| formula | symmetry | theory | remark | mixing energy relative to Hf2ZrS2Se4 and Hf2ZrS2Te4 in the C2/m structure [meV/atom] |
|---|---|---|---|---|
| monoclinic Hf2ZrS2TeSe3 | #8 | HSE06+D3(BJ) | doubtful: it includes the strain energy of another functional's geometry | 8.999 |